Calculated properties

Task: estimate the HSE result for Cl2H2Pa in R-3m.
Answer: maximum absolute site-projected moment within Pa spheres 0.70 μB

Task: estimate the r²SCAN result for NSc6Sn2 in Fm-3m.
Answer: C11 120 GPa, C12 70.5 GPa and C44 64.3 GPa